DFT results

Crystal  Symmetry  Case  Method  Result
CoNi5S8  F-43m  -  GGA-PBEsol  D(E) averaged from about 0.4 eV below to about 0.4 eV above EF 0.576 states/eV per atom
Pd10CdGaAs2  Pmmm  -  r²SCAN  D(E) averaged from about 0.4 eV below to about 0.4 eV above EF 0.296 states/eV per atom
Ti2CrPt9  P4/mmm  under biaxial strain of -3% in the (110) plane  TM  D(E) averaged from about 0.4 eV below to about 0.4 eV above EF 0.641 states/eV per atom; spin polarisation near the Fermi level 42.54 %; max. atomic spin moment ms 3.078 μ_B
PtZnPb2O6  R3  R3 order with 47% unlike pairs  r²SCAN  D(E) averaged from about 0.4 eV below to about 0.4 eV above EF 0.195 states/eV per atom
niobium diselenide (NbSe2)  P63mc  -  vdW-DF2  D(E) averaged from about 0.4 eV below to about 0.4 eV above EF 0.799 states/eV per atom
NiHf  P31m  -  N12-SX  D(E) averaged from about 0.4 eV below to about 0.4 eV above EF 0.568 states/eV per atom
CoPt4  I4/mmm  NSP calculation  LDA  D(E) averaged from about 0.4 eV below to about 0.4 eV above EF 1.724 states/eV per atom
HfTaNb2S8  C2/m  +3% biaxial strain in the (100) plane  EV93  D(E) averaged from about 0.4 eV below to about 0.4 eV above EF 0.431 states/eV per atom
VW3S7Te  P3m1  -  r²SCAN+D3(BJ)  D(E) averaged from about 0.4 eV below to about 0.4 eV above EF 0.124 states/eV per atom; spin polarisation near the Fermi level -39.10 %; GH 40.23 GPa; E_VRH 97.77 GPa; c11 225.0 GPa; c12 50.38 GPa
Ca2CrRh3  R-3m  -  N12  D(E) averaged from about 0.4 eV below to about 0.4 eV above EF 0.813 states/eV per atom; max. atomic spin moment ms 2.000 μ_B
Cu6ZnO8  Fm-3m  -  rSCAN  D(E) averaged from about 0.4 eV below to about 0.4 eV above EF 0.459 states/eV per atom
BaPtTeS6  P-31m  -  WC  D(E) averaged from about 0.4 eV below to about 0.4 eV above EF 0.663 states/eV per atom